compound & space group & theory & formation energy referenced to the P4/mmm phases of Ba2ZrPbO6 and Ba2ZrHfO6 [meV atom⁻¹] \\
\hline
Ba4Zr2HfPbO12 & I4/mmm & PBE & -5.424 \\